Simulation summary

[DFT-r2SCAN] CuAl7 in Pmmm, no. 47, at the lattice parameters of AgAl7: average DOS within approximately ±0.2 eV of the Fermi level = 0.368 states/eV per atom
[MS-B86bl] MgMo2Rh3 in P4/mmm: average DOS within approximately ±0.2 eV of the Fermi level = 0.629 states/eV per atom